Computed values

crystal & symmetry & system & functional & remark & result \\
\hline
gallium phosphide (GaP) & F$\bar{4}$3m & interstitial Ni at the Ga core of the 90° Shockley partial, Burgers vector 1/6⟨112⟩, line along ⟨110⟩, glide plane (111), core structure: glide set, with the double-period reconstruction, one defect per 15.4 Å of line & dielectric-dependent r2SCAN hybrid on r2SCAN geometries & the same calculation in r2SCAN missed its lab check in Si; includes the potential of a charged line, which depends on the cell & defect–dislocation interaction energy at E$_F$ = E$_g$/2 above the VBM, attraction counted as positive, charge +1 at the core and 0 in bulk 0.80 eV \\
bare Co(0001) & - & reaction OMe* → H2C=O* + H* (ligand's decomposition on a metal; following MeOH → OMe* + H), 0.84 nm² cell & transition-state theory on r2SCAN+rVV10 & - & log10(k/s⁻¹) at 100 °C 2.3; log10(k/s⁻¹) at 200 °C 4.5; log10(k/s⁻¹) at 300 °C 6.0; log10(k/s⁻¹) at 400 °C 7.0 \\